First-principles data

CH3NCH2 adsorbed on Cu(111); rev-vdW-DF2 (remark: this method missed its lab check on binding energies); harmonic free energy of adsorption at 10 Pa (200 °C) 0.45 eV; harmonic free energy of adsorption at 10 Pa (300 °C) 0.69 eV; harmonic free energy of adsorption at 10 Pa (400 °C) 0.93 eV
reduced-density amorphous InGaZnO₄ (ρ = 5.53 g cm⁻³), O atom (bonded to 1 In and 2 Ga at 1.84 to 2.18 Å) (the lower in coupling of 2 such), defect-free, quenched sample 4; LAK on r²SCAN geometries (remark: such values missed their lab check; a learned potential made the glass); quadrupole coupling C_Q of ¹⁷O 4.93 MHz
bixbyite In₂O₃, B on the In site (B_In), C2-symmetric In site, neutral, B relaxed off the site, like an interstitial beside a vacancy, 1e20 defects/cm³; HSE06 (partly with r²SCAN force constants) + T-matrix and Boltzmann transport (remark: the same calculation in r2SCAN missed its lab check); lattice thermal conductivity at 300 K (free paths limited by boundaries to 20 nm) 3.02 W/(m K); lattice thermal conductivity at 300 K (free paths limited by boundaries to 100 nm) 4.38 W/(m K); lattice thermal conductivity at 300 K (free paths limited by boundaries to 1000 nm) 6.81 W/(m K)
amorphous Si3N4 with 4.3 NH2 and 4.3 NH per nm², reaction [C2H3O2]* + Ru(EtCp)(NC4H4) → EtCp* + [C2H3O2]Ru(NC4H4) (Ru(EtCp)(NC4H4) = (ethylcyclopentadienyl)(pyrrolyl)ruthenium) at a full inhibitor layer of acetic acid (bound by AcOH + NH2* → C2H3O2* + NH3; 4.3 per nm²), less one molecule per cell,, 1.16 nm² cell, gas at 10 Pa; transition-state theory on HSE06-D3(BJ)//r²SCAN+rVV10 (remark: not checked against measurements; from a constrained structure, not a true saddle; its edge-sharing tetrahedra may be unusually reactive; one patch of a glass that a learned potential made; the slab has a lower form; with estimated vibrations); log10 of the rate constant of the reaction from the adsorbed state in s⁻¹ (250 °C) -39.0
tetragonal (P42/nmc) HfO2 with Ca on 3.12% of the cation sites and compensating vacancies on 1.56% of the O sites, stress-free, one quasi-random Hf31CaO63 cell; r²SCAN+rVV10; density 10.323 g/cm³; effective polar phonon frequency 165 cm-1
Ru2Si (Pnma); TASK (remark: not checked against measurements); Fermi surface area summed over both spins 24.9 Å⁻²; mean Fermi velocity 3.52 ×10⁵ m/s; density of states at the Fermi level 0.696 states/(eV atom)
Pca2₁ HfO₂ with 12.5% Al on cation sites and 6.25% F on anion sites, stress-free, one quasi-random Hf28Al4O60F4 cell, single domain, axis 1 the long one and 3 along the polarization as counted from fluorite; HSE06 (remark: not checked against measurements; a more distorted form of the stress-free polar phase is lower); elastic constant C44 82 GPa; elastic constant C55 35 GPa; elastic constant C66 94 GPa
SiHOH* → SiOH* + H* on the Si-terminated Mo₅Si₃(110) surface; rev-vdW-DF2 (remark: not checked against measurements); reaction energy (each species adsorbed separately) -0.30 eV
F in place of one Si atom in the top plane of the Si-terminated tetragonal WSi2(112) surface, F relaxes off the site; RPBE on rescaled rev-vdW-DF2 geometries (remark: the same calculation in rev-vdW-DF2 missed its lab check on pure metals); substitution energy (F taken from gaseous HF minus ½ H2, Si returned to solid Si) -0.05 eV; segregation energy (from the like site 4.4 Å deep, negative if this site is favored) -3.80 eV
gaseous WH6, name: tungsten hexahydride; CCSD(T)//ωB97X-D3(BJ) (remark: not checked against measurements); vertical ionization energy 10.92 eV; adiabatic ionization energy (the cation is rearranged) 8.73 eV; vertical electron affinity 0.92 eV; adiabatic electron affinity 1.48 eV; anion vertical detachment energy 2.56 eV
amorphous In-Zn oxide (In:Zn = 1:3), O atom (bonded to 1 In and 3 Zn; 3.38 Å from the defect) at an O vacancy (charge 0; the missing O was bonded to 3 In and 1 Zn; nearest metals In at 2.0 Å, In at 2.0 Å, In at 2.7 Å, Zn at 2.7 Å and Zn at 2.9 Å); LAK on r²SCAN geometries (remark: such values missed their lab check; a learned potential made the glass; it may ionize in a larger cell; the sign means little, as η is near 1); quadrupole coupling C_Q of ¹⁷O -2.72 MHz
an isolated pair of neutral Na and Ta atoms, lowest electronic state found; scalar-relativistic r²SCAN; highest occupied orbital energy (1.2 Å apart) -3.02 eV; highest occupied orbital energy (1.3 Å apart) -3.45 eV; highest occupied orbital energy (1.4 Å apart) -3.47 eV; highest occupied orbital energy (1.5 Å apart) -3.38 eV; highest occupied orbital energy (1.6 Å apart) -3.33 eV; highest occupied orbital energy (1.8 Å apart) -3.24 eV
carbon-bridged OSG (SiCOH) with bridging CH₂:O = 1:3 (model Si₃₂C₁₆O₄₈H₃₂), one CO molecule, at one cell's bottleneck, in a ring of 8 Si, 2 C and 6 O atoms, centred 1.32 Å from the nearest atom of the undisturbed glass, closest contact O to H 2.35 Å; transition-state theory on r²SCAN+rVV10 (remark: not checked against measurements; the glass is a bond-switching model; the top is approximate, as no saddle converged; uncertain by an order of magnitude or more; a real film may be far more permeable); log10 of the permeability in mol/(m s Pa) (that cell's, dilute gas, 25 °C) -23.8; log10 of the permeability in mol/(m s Pa) (that cell's, dilute gas, 200 °C) -20.5; log10 of the permeability in mol/(m s Pa) (that cell's, dilute gas, 400 °C) -18.8
initially unpassivated, dimerized silicon (100) in the buckled p(2×2) structure, after adsorbing 5.1 bromine atoms per nm², reaction Br(g) → Br(surface), 1.18 nm² cell; r²SCAN+rVV10 (remark: this method missed its lab check on metals); mean reaction energy (from zero up to this coverage) -3.64 eV
alpha-quartz SiO₂, Li at an interstitial site (Liᵢ), net spin 1 μB at charge 0 and 0 μB at charge -1; HSE06 + one-dimensional multiphonon theory (remark: one charge is never the lowest (negative U); one vibration describes it poorly; such values missed their lab check badly, and real capture can be far faster); direct multiphonon capture cross-section at 300 K (electron capture at charge 0) 3.2e-19 cm²; direct multiphonon capture cross-section at 450 K (electron capture at charge 0) 3e-17 cm²; direct multiphonon capture coefficient at 300 K (electron capture at charge 0) 5.4e-12 cm³/s; activation energy of the capture cross-section near 300 K (electron capture at charge 0) 0.36 eV
tetragonal MgF₂, Zr on the Mg site (Zr_Mg); HSE06; distance from the Zr atom to its nearest neighbour, F (charge +2) 2.00 Å; displacement of the Zr atom from the lattice site (charge +2) 0.01 Å; distance from the Zr atom to its nearest neighbour, F (charge +1) 2.05 Å; displacement of the Zr atom from the lattice site (charge +1) 0.01 Å; distance from the Zr atom to its nearest neighbour, F (charge 0) 2.15 Å; displacement of the Zr atom from the lattice site (charge 0) 0.00 Å